[DFT (LDA)] TaWS2Se2 (P-6m2), +1.6% uniaxial strain along [11-20]: theoretical band-gap energy = 0.0 eV
[DFT-PBE] ZnSnPAs (No. 25): theoretical band-gap energy = 0.0 eV
[HSE06@PBE] MgHgS2 (P-4m2), -3.6% biaxial strain in the (001) plane: theoretical band-gap energy = 2.1 eV
[DFT-PBEsol] Cr5B2Si (No. 140): theoretical band-gap energy = 0.0 eV
[revTPSS] AlB3Sb4 (No. 215), under +2.25% shear between [001] and [110]: theoretical band-gap energy = 0.0 eV
[GW (G0W0@PBE)] AlBN2 (No. 156), under biaxial strain of -3% in the (0001) plane, other dimensions fixed: theoretical band-gap energy = 4.9 eV
[DFT-r2SCAN] Ni6GeSi (No. 123), +2% strain along the [001] axis, no transverse cell relaxation: theoretical band-gap energy = 0.0 eV
[PBE0@PBE] InGaP2 (No. 8): theoretical band-gap energy = 2.4 eV; vs observed: Ga0.5In0.5P (alloy, F-43m): band gap = 1.85 eV (direct)
[DFT-r2SCAN] Hf2GeSiO8 (No. 35): theoretical band-gap energy = 3.2 eV
[HSE06@PBE] ZrSi3O8 (No. 143): theoretical band-gap energy = 6.8 eV
[DFT-PBEsol] MgCuSSe (No. 25): theoretical band-gap energy = 0.0 eV
[BLYP] Ag2GaAlTe4 (No. 82): theoretical band-gap energy = 0.9 eV